Computed values

Q: What does DFT-LDA give for a 2D sheet of MoWS<sub>2</sub>Se<sub>2</sub>?
A: The electron affinity is 4.13 eV.

Task: estimate the SCAN result for a 2D sheet of MoSe<sub>2</sub> (uniaxial ΔL/L<sub>0</sub> = +2% along the in-plane direction orthogonal to a shortest lattice vector).
Answer: electron affinity 4.13 eV

Task: estimate the r2SCAN meta-GGA result for a 2D sheet of RbI.
Answer: electron affinity 1.16 eV

Task: estimate the LAK result for a sheet of SnGeSSe (+2% biaxial strain in its plane) (remark: doubtful).
Answer: electron affinity 3.39 eV

Task: estimate the DFT (PBEsol) result for a sheet of WMoSe4.
Answer: electron affinity 3.69 eV

Task: estimate the revPBE+D3 result for a sheet of In3GaSe4 (+1% biaxial strain in its plane) (remark: doubtful).
Answer: electron affinity 3.92 eV

Q: What does DFT (PBEsol) give for a 2D sheet of ordered InSe<sub>0.5</sub>S<sub>0.5</sub> (+3% in-plane biaxial strain) (remark: doubtful)?
A: The electron affinity is 4.80 eV.

Q: What does DFT-LDA give for a 2D sheet of Sb<sub>2</sub>O<sub>2</sub>ClBr (uniaxial ΔL/L<sub>0</sub> = +1.2% along the in-plane direction orthogonal to a shortest lattice vector)?
A: The electron affinity is 5.50 eV.

Task: estimate the DFT (PBEsol) result for a 2D sheet of GaInSSe (remark: doubtful).
Answer: electron affinity 4.43 eV

Q: What does rVV10 give for a sheet of GeSb2Se2Te2 (+1% uniaxial strain in its plane, at right angles to a shortest lattice vector) (remark: doubtful)?
A: The electron affinity is 4.24 eV.

Task: estimate the HSE06 hybrid DFT result for a sheet of Cr2I2ClBr3 (+0.5% biaxial strain in its plane) (remark: doubtful).
Answer: electron affinity 4.65 eV

Q: What does DFT (PBE) give for a 2D sheet of GaSe?
A: The electron affinity is 4.00 eV.